RbLi2YCl6 (space group R-3) by DFT-HSE06 (remark: doubtful) → average electron effective mass 2.07 m0
Sr2CaIn2As4 (space group C2/m) by DFT-r2SCAN → average electron effective mass 0.25 m0
MnZnGa4O8 (space group F-43m) by DFT-HSE06 → average electron effective mass 0.27 m0
molybdenum ditelluride (MoTe2) (space group P-6m2), sheet, 2-layer by OFR2 (remark: doubtful) → average electron effective mass 0.55 m0
Li3AlGa2O6 (space group Cm) by DFT-r2SCAN → average electron effective mass 0.37 m0
FrCrSe2 (space group R3m) by DFT-PBEsol → average electron effective mass 0.38 m0
CuAgAl2S2Te2 (space group P1) by vdW-DF-cx → average electron effective mass 0.15 m0
GaSiO3 (space group P-31m) by DFT-HSE06 → average electron effective mass 0.38 m0
KGaSe2 (space group C2/c) by DFT-PBEsol → average electron effective mass 0.24 m0
ordered Cs0.75K0.25Au (space group Im-3m) by DFT-r2SCAN → average electron effective mass 0.28 m0
InGaSe2Te2 (space group P1) by r2SCAN+rVV10+SOC → average electron effective mass 0.23 m0
Tl2ReBr6 (space group C2/m) by r2SCAN+rVV10 (remark: not the ground state) → average electron effective mass 0.82 m0